Computed values

Formula & Symmetry & Method & Result \\
\hline
Cr$_{13}$Mn$_{3}$ & Amm2, No. 38 & r²SCAN & minimum Cr–Cr interatomic distance 2.57 Å; Cr–Mn nearest-neighbor distance 2.58 Å \\
Cu$_{5}$AgAu$_{6}$ & Immm, No. 71 & r²SCAN & unscreened Drude plasma energy 8.32 eV; lowest of the three principal unscreened plasma energies 7.99 eV; Q$_{LSP}$ (−ε′/ε″) at 633 nm 1.4; opaque-surface solar absorptance α$_{sol}$ 21 %; visible transmittance T$_{vis}$ at a film thickness of 10 nm 44 %; width of the hyperbolic frequency range 0.00 eV \\
Ca$_{2}$ScRhO$_{6}$ & P2$_{1}$/c, No. 14 & r²SCAN & Sc quadrupolar coupling constant C$_{Q}$ (absolute value) 3.78 MHz; maximum scandium nuclear quadrupole resonance (NQR) frequency 0.804 MHz; principal component of the electric field gradient at the rhodium site 1.02 ×10²¹ V/m²; η of the EFG at Rh 0.28 \\
Ta$_{2}$Ru$_{5}$GaB$_{2}$ & P4/mbm, No. 127 & r²SCAN & cell volume per atom 12.7 Å³ per atom \\
Ag$_{2}$AuGeTe$_{4}$ & I$\bar{4}$2m, No. 121 & r2SCAN+rVV10 & shear modulus μ 11.8 GPa; Young's modulus 32.9 GPa; Poisson's ratio (μ) 0.40; crystallographic density D$_{x}$ 6.85 g/cc; bulk modulus 53.0 GPa; elastic anisotropy (universal index) 1.1 \\
Au$_{2}$AgIn & I$\bar{4}$m2, No. 119 & r²SCAN & DOS at E$_{F}$ with SOC 0.28 per eV per atom \\
Ca$_{5}$Au$_{10}$Cd$_{2}$ & Cmce, No. 64 & r²SCAN & Au–Cd nearest-neighbor distance 2.85 Å; minimum Au–Au interatomic distance 2.86 Å; Ca–Au nearest-neighbor distance 2.95 Å \\
DyCd$_{2}$SbO$_{6}$ & R3, No. 146 & r²SCAN & density-of-states mass of conduction electrons 0.30 m0; effective density of states for electrons at T = 300 K 4e+18 per cm³; gap to the next-higher conduction band 3.13 eV; effective mass of holes 4.0 m0; hole density-of-states effective mass 6.3 m0; 300 K effective density of valence-band states N$_{V}$ 4e+20 per cm³ \\
SrAcTcN4 & P21/m & r²SCAN & B/G ratio 3.42; longitudinal elastic wave velocity (v$_{l}$) 3.40 km/s; shear wave velocity 1.56 km/s; mean acoustic wave velocity 1.76 km/s; Debye temperature T$_{D}$ 199 K; κ$_{L}$,min 0.53 W m-1 K-1 \\
CaPtGa2Al & Imm2 & r²SCAN & ρ × λ (worst axis) 13.4 ×10⁻¹⁶ Ω m² \\
TiCr3Pd12 & P4/mmm & r²SCAN & avg. Bader vol. (Ti) 9.4 Å^3; avg. Bader vol. (Cr) 10.8 Å^3; avg. Bader vol. (Pd) 16.2 Å^3 \\
Sr$_{2}$Pt$_{3}$Ga$_{4}$Al & P$\bar{4}$m2, No. 115 & r²SCAN & L* 81; CIE 1976 a* coordinate 3; CIELAB yellow-blue coordinate b* 4; chroma in the CIE L*a*b* colour space 5 \\